First-principles data

r²SCAN+rVV10 run on amorphous SiO2 with 4.1 OH per nm², etch step (*O)SiF3 + HCOOH(g) → *OH + SiF3(OCHO)(g) (HCOOH breaking the last Si-O back bond; once the site has reacted with 2 HF), at the Si that starts bonded to F at 1.56, F at 1.57, F at 1.57 and O at 1.60 Å, whose 1.60 Å bond breaks, 1.45 nm² cell (remark: this method missed its lab check on barriers; a higher saddle may lie on the way; one patch of a glass that a learned potential made; one site of one small amorphous model; the saddle covers only a later part of the step; the surface is metastable, as it has a lower form) finished: activation barrier relative to the adsorbed reactants = 0.96 eV, ΔE‡ measured from the separated reactants = 0.29 eV
HSE06 on r²SCAN geometries run on amorphous InGaZnO4 of low density (5.24 g/cm³), O atom (bonded to 3 Ga; 3.21 Å from the defect) at interstitial H (charge +1; as a hydroxyl; nearest metals Ga at 2.3 Å, Zn at 2.5 Å, In at 2.6 Å, Ga at 2.8 Å and Zn at 3.4 Å) (remark: such values missed their lab check; a learned potential made the glass; includes a lasting rearrangement of the glass) finished: ¹⁷O quadrupolar coupling constant C_Q = 5.06 MHz